DFT results

In5 N1 P2 Sb2 (11-20) surface in R3m, 8.4 Å film by HSE06 => calculated smallest direct gap 0.960 eV
Mo1 O4 Ta1 (110) surface in I4_1md, 9.7 Å film by PET-OMAD-S (machine-learned potential) => surface energy 1.44 J/m2